{"formula": "SnPdLa", "sg": "P6₃/mmc, No. 194", "case": "(10-12) face", "xc": "r2SCAN meta-GGA", "surface energy [J m⁻²]": 0.8}
{"formula": "GaSn2Bi", "sg": "I-42d", "case": "(001) surface", "xc": "r²SCAN+rVV10", "surface energy [J m⁻²]": 0.6}
{"formula": "In₇Pt₂Sc", "sg": "I4/mmm, No. 139", "case": "(1 1 6) face", "xc": "r2SCAN meta-GGA", "surface energy [J m⁻²]": 0.9}
{"formula": "BeAg₃Te₄", "sg": "I-42m, No. 121", "case": "(2 1 3) face", "xc": "r2SCAN meta-GGA", "remark": "perhaps lowered by a distortion", "surface energy [J m⁻²]": 0.2}
{"formula": "CoGa₃N₂₀O₅₆", "sg": "C2, No. 5", "case": "(0 0 1) face, without spin polarization", "xc": "r²SCAN+rVV10", "remark": "may be polar", "surface energy [J m⁻²]": 0.3}
{"formula": "LiScTeSe", "sg": "P3m1", "case": "(10-13) surface", "xc": "r²SCAN+rVV10", "surface energy [J m⁻²]": 0.5}
{"formula": "tsumoite (bismuth monotelluride)", "case": "(0001) face", "xc": "r²SCAN+D4", "surface energy [J m⁻²]": 0.1}
{"formula": "Na8Tl7Ni8FeF48", "sg": "P312", "case": "(10-10) surface", "xc": "r2SCAN meta-GGA", "remark": "may be polar", "surface energy [J m⁻²]": 0.7}
{"formula": "CuZrHfSi₄", "sg": "Cmcm, No. 63", "case": "(0 1 0) face", "xc": "r2SCAN meta-GGA", "surface energy [J m⁻²]": 1.8}
{"formula": "SnTi₄C₃", "sg": "P6₃/mmc, No. 194", "case": "(10-11) face", "xc": "r²SCAN+rVV10", "surface energy [J m⁻²]": 2.4}
{"formula": "CaFe2O4-type calcium gallate", "case": "(0 1 1) face", "xc": "r²SCAN+rVV10", "surface energy [J m⁻²]": 1.8}
{"formula": "Ag₃B₅O₉", "sg": "P2₁2₁2₁, No. 19", "case": "(1 1 0) face", "xc": "r2SCAN meta-GGA", "surface energy [J m⁻²]": 0.6}